First-principles data

According to PET-OMAD-S+D3(BJ) (machine-learned potential), InGaMgO4 (R3m) (-0.8% biaxial strain in the (0001) plane) has a volume of 11 Å³/atom.